Calculated properties

At the GGA-PBEsol level, MnCrN2F2 in Cmm2 (2/2 SL) shows a mean bond length at the Mn site for 6-fold coordination of 2.007 Å.